Computed values

Tantalum at the tin position in SnSrF6 [#149] (1 in 6) was studied in GGA-PBEsol (remark: doubtful), where its net spin moment of the cell equals 0.330 μB and its largest spin moment on one atom equals 0.169 μB.

Within rVV10, manganese at the mercury position in hexagonal HgO (1 in 12) (remark: doubtful: the moment doesn't fit the electron count, so bands are partly filled on this k-mesh) is found to have a net spin moment of the cell of 3.872 μB and a largest spin moment on one atom of 3.087 μB.

Rhenium at the magnesium position in monoclinic WMgO4 (1 in 4) was studied in r²SCAN, where its net spin moment of the cell equals 1 μB.

Within r²SCAN, Br substituting for Te in RbK2TeH [P4/mmm] (1 in 8) is found to have a net spin moment of the cell of 1 μB and a largest spin moment on one atom of 0.034 μB.

Within WC, a neutral missing chlorine atom in LuH2O2Cl [#11] (24-atom cell) is found to have a net spin moment of the cell of 0.976 μB and a largest spin moment on one atom of 0.191 μB.

Within r²SCAN, a neutral tin self-interstitial in HgSnCs2Br6 [#225] (40-atom cell) (remark: doubtful: the moment doesn't fit the electron count, so bands are partly filled on this k-mesh) is found to have a net spin moment of the cell of 1 μB and a largest spin moment on one atom of 0.434 μB.

Within r2SCAN+rVV10, a neutral hydrogen interstitial defect in MoSTe [#156] (36-atom cell) (remark: doubtful: the moment doesn't fit the electron count, so bands are partly filled on this k-mesh) is found to have a net spin moment of the cell of 0.692 μB and a largest spin moment on one atom of 0.163 μB.

Within r2SCAN+D3(BJ), carbon at the oxygen position in RuLaBa2O6 [#148] (1 in 18) (remark: not the ground state) is found to have a net spin moment of the cell of 7 μB and a largest spin moment on one atom of 1.813 μB.

Calcium at the scandium position in AlScLa2O6 [#14] (1 in 4) was studied in r2SCAN+D3(BJ)-ATM (remark: doubtful: the moment doesn't fit the electron count, so bands are partly filled on this k-mesh), where its net spin moment of the cell equals 0.630 μB and its largest spin moment on one atom equals 0.053 μB.

Within r2SCAN+D4, gallium at the cadmium position in CdFr2Se2 [#72] (1 in 6) (remark: doubtful: the moment doesn't fit the electron count, so bands are partly filled on this k-mesh) is found to have a net spin moment of the cell of 0.889 μB and a largest spin moment on one atom of 0.202 μB.

Hf substituting for Co (site 1 of 2) in C14 TaCo2 [P63/mmc] (1 in 24) was studied in GGA-PBEsol (remark: doubtful: two programs disagree under PBEsol), where its net spin moment of the cell equals 5.08 μB.

A neutral Mn vacancy in YbMnSb2 [P4/nmm] (32-atom cell) was studied in HSE (remark: doubtful; 4f moments left out), where its net spin moment of the cell equals 1.75 μB and its largest spin moment on one atom equals 4.215 μB.

Within r2SCAN+D3(BJ), gallium at the selenium position (site 1 of 2) in SeS2 [#1] (1 in 12) is found to have a net spin moment of the cell of 1 μB and a largest spin moment on one atom of 0.157 μB.

Within r²SCAN, a neutral missing nitrogen atom (1-fold site) in PbN2S2 [#19] (40-atom cell) is found to have a net spin moment of the cell of 1 μB and a largest spin moment on one atom of 0.381 μB.

Within PBEsol+SOC, strontium at the potassium position (site 1 of 2) in TlK2AsCl6 [#146] (1 in 6) is found to have a net spin moment of the cell of 0.972 μB, a largest spin moment on one atom of 0.343 μB and a largest orbital moment on one atom, in size of 0.251 μB.

Within BEEF-vdW, a neutral missing zinc atom (site 1 of 3) in Zn3CdMg2S6 [#8] (48-atom cell) (remark: doubtful: the moment doesn't fit the electron count, so bands are partly filled on this k-mesh) is found to have a net spin moment of the cell of 1.609 μB and a largest spin moment on one atom of 0.200 μB.